Computed values

| Formula | Case | Functional | Remark | Transition level above valence band of orthorhombic Hf0.5Zr0.5O2 (+5/+4) [eV] |
|---|---|---|---|---|
| O vacancy with 2 N in place of 2 O beside it near the interface of orthorhombic Hf0.5Zr0.5O2(100) on amorphous SiO2 | 0.3 Å into the orthorhombic Hf0.5Zr0.5O2 from interface 1 | hybrid DFT (HSE06) | one site in one model; a metastable level; the defect moves or rebonds away from this site; a nearby site is lower; a lower state of another sort isn't counted; includes a wider rearrangement of the stack; this method missed its lab check | 2.55 |